Computed values

3C-SiC (F-43m), Ru on Si's site, 3C polytype, charge +1, spin 1/2, about D2d symmetry, nucleus: Si with 4 C at 1.88 to 1.90 Å, 3.12 Å from the atom with the most spin, mean of 8 alike by r2SCAN on HSE06 geometries -> spin density integrated over the atom's Voronoi cell 0.005 electrons